Compound & Symmetry & System & Method & Remark & Conduction-band effective mass [mₑ] & measured \\
\hline
rocksalt MgSe & Fm$\bar{3}$m, no. 225 & - & DFT (PBEsol) & - & 0.29 & - \\
NaNCO & R3m, no. 160 & +1% biaxial strain in the (0001) plane & DFT (r2SCAN) & - & 0.63 & - \\
GaAlP$_{2}$ & R3m, no. 160 & on the lattice of GaAlAs2 & DFT (PBEsol) & - & 0.10 & - \\
rocksalt BaTe & Fm$\bar{3}$m, no. 225 & -1.5% uniaxial strain along [110] & rSCAN & doubtful & 0.37 & - \\
LiF & Fm-3m & +0.5% biaxial strain in the (111) plane & revPBE & - & 0.89 & - \\
GaAl$_{2}$P$_{2}$As & I$\bar{4}$m2, no. 119 & - & DFT (r2SCAN) & doubtful & 0.35 & - \\
2H-SnS2 & P-3m1 & - & PBE+rVV10L & - & 0.43 & - \\
SrMoS$_{4}$ & I4$_{1}$/a, no. 88 & - & DFT (PBEsol) & - & 0.86 & - \\
ZB InP & - & - & WC & - & 0.04 & electron mass = 0.077 m_e (conductivity) \\
Zr$_{3}$TiNi$_{4}$Sn$_{4}$ & P$\bar{4}$3m, no. 215 & - & DFT (PBEsol) & - & 0.56 & - \\
macedonite (PbTiO$_{3}$) & - & +1% biaxial strain in the (001) plane & DFT (PBEsol) & doubtful & 0.78 & - \\
double perovskite Ba$_{2}$MgWO$_{6}$ & - & - & DFT (r2SCAN) & - & 1.14 & - \\
zincblende GaP & - & -1.2% biaxial strain in the (001) plane & DFT-LDA & - & 0.31 & GaP (F-43m): electron mass = 0.25 m_e (n-type, cyclotron mass, B along [100], pulsed-field cyclotron resonance) \\
NaNO2 & Imm2 & +1% biaxial strain in the (010) plane, other dimensions held & GLLB-SC & - & 2.86 & - \\
Li2CN2 & I4/mmm & - & DFT (PBEsol) & - & 0.74 & - \\
Al$_{4}$As$_{3}$Sb & I$\bar{4}$2m, no. 121 & - & DFT (PBEsol) & - & 0.18 & - \\
rock-salt SrS & Fm-3m & +1.2% uniaxial strain along [111] & DFT (PBEsol) & - & 0.40 & - \\
B3 BeSe & - & -0.75% biaxial strain in the (001) plane & DFT (PBE) & - & 0.35 & - \\
La$_{2}$O$_{2}$Te & I4/mmm, no. 139 & +4.5% biaxial strain in the (001) plane, other dimensions held & DFT (PBEsol) & doubtful & 1.77 & - \\
Al$_{3}$PAs$_{2}$ & I$\bar{4}$m2, no. 119 & - & PBEsol+D3 & doubtful & 0.32 & - \\
hexagonal La$_{2}$O$_{3}$ & P$\bar{3}$m1, no. 164 & - & LAK & - & 1.31 & - \\
zincblende CdS & - & -1.5% biaxial strain in the (111) plane & DFT (PBE) & - & 0.12 & unstrained CdS (wurtzite, zincblende): electron mass = 0.21 m_e (300 K) \\
zincblende SiGe & F$\bar{4}$3m, no. 216 & - & DFT (PBE) & - & 0.27 & - \\
B3 ZnO & - & +2.4% uniaxial strain along [110], other dimensions held & DFT (PBE) & - & 0.11 & unstrained ZnO (phase not stated): electron mass = 0.24 m_e (single crystal, bare mass, above LO phonon frequency, Faraday effect) \\